| formula | symmetry | case | theory | remark | result |
|---|---|---|---|---|---|
| Cu3BS3 | Pnma | - | r2SCAN+rVV10 | - | volume per atom 15 Å³ per atom |
| Er2MgNi2 | R-3 | - | r2SCAN | - | rigidity modulus 25.8 GPa; E-modulus 69.2 GPa |
| SrBe3O4 | P-62c | - | HSE06 | - | theoretical minimum direct energy gap 5.73 eV; theoretical energy gap including spin-orbit interaction 5.71 eV |
| Sn2GeO4 | P42/mbc | - | r2SCAN | - | D_calc 6.03 g cm⁻³; energy relative to competing phases 61 meV per atom; E_coh per atom 4.65 eV/atom |
| Ca2HfSiO6 | P21/c | - | r2SCAN | - | volume per atom 11 Å³ per atom |
| Cs8(SH)4(SeH)3F | Pm | - | HSE06 | - | theoretical minimum direct energy gap 4.35 eV; theoretical energy gap including spin-orbit interaction 4.32 eV |
| wurtzite AlAs | - | - | HSE06 with spin-orbit coupling where it matters, at 300 K | - | HSE06 density-of-states hole mass m_dh 0.57 m₀ |
| Hf11Sn2N10 | P63/mmc | - | r2SCAN | - | E_form -1.7 eV/atom |
| KSnF3 | P213 | - | r2SCAN | - | E_form -2.6 eV/atom |
| NiPtBe2 | Fm-3m | (100) surface plane, spin-paired calculation | r2SCAN | - | surface energy 2.2 J/m² |
| LiNi12In28 | Pm-3m | - | r2SCAN | - | volume per atom 19 Å³ per atom |
| olivine-type CaYGaO4 | - | - | HSEsol | - | theoretical electronic band gap 5.4 eV |
| Zr22TaNbO24N16 | Pm | - | r2SCANh | - | E_form -2.8 eV/atom |
| Li3ThSnAs3 | R-3m | - | r2SCAN+rVV10 | - | energy relative to competing phases 0 meV per atom |
| RbGaGe | P4/nmm | - | r2SCAN+rVV10 | - | E_form -0.2 eV/atom |
| CoTi2Se4 | C2/m | - | r2SCAN | - | E_form -1.1 eV/atom |
| Zn2TiGeO6 | R3 | - | HSE06 | - | theoretical electronic band gap 4.5 eV |
| Cs2MgSe2 | Ibam | - | r2SCAN+rVV10 | - | rigidity modulus 5 GPa; E-modulus 14 GPa |
| CaPb2O2Br2 | C2/m | - | r2SCAN | - | net spin moment 0.0 μ_B/atom |
| Lu2RuAl | P4/mmm | - | r2SCAN | - | volume per atom 20 Å³ per atom |
| Ba6VMo5O24 | P-1 | - | r2SCAN+U | the magnetic order is undecided | maximum local magnetic moment 0.58 μ_B; μ_0M_s 0.02 T; energy of the lowest non-ferromagnetic order relative to the ferromagnetic state 0.0 meV per magnetic atom |
| Cu5Sc3In2O10 | P-1 | - | HSE06 | - | theoretical electronic band gap 3.0 eV |
| CoNi2Pt7 | P2/m | - | r2SCAN | - | theoretical electronic band gap 0.0 eV |
| In2P2Se3S5 | P21 | - | an optimally tuned hybrid (PBE-based) | - | SR exact-exchange weight from optimal tuning 32.3 %; mean-square spread of the Wannier orbital chosen for optimal tuning 2.32 Å² |
| Li6Nb5SbF36 | P3 | - | r2SCAN+rVV10 | - | D_calc 3.90 g cm⁻³; energy relative to competing phases 35 meV per atom; E_coh per atom 4.87 eV/atom |
| KTi2Mo7S18 | P-6m2 | - | r2SCAN | - | D_calc 3.34 g cm⁻³; energy relative to competing phases 79 meV per atom; E_coh per atom 4.74 eV/atom; total DOS at the Fermi energy 0.37 per eV per atom |
| CsPd2GeAs | P21/m | - | r2SCAN | - | rigidity modulus 13 GPa; E-modulus 35 GPa |
| wurtzite-stannite Cu2ZnGeS4 | Pmn21 | - | r2SCAN | - | E_form -0.6 eV/atom |
| LaGdUO6 | P21/m | - | r2SCAN | - | net spin moment 0.0 μ_B/atom |
| IrPtB2 | Pmma | - | r2SCAN | - | volume per atom 12 Å³ per atom |
| CaIn2O4 | Fd-3m | - | r2SCAN | - | net spin moment 0.0 μ_B/atom |
| La2WO6 | P212121 | (102) surface, against: GaAs | HSE06, as a correction to r2SCAN | about 0.5 eV more on a face of like energy | ionization energy I from DFT-HSE06 6.91 eV; electron affinity (EA) from the HSE06 hybrid functional 1.99 eV |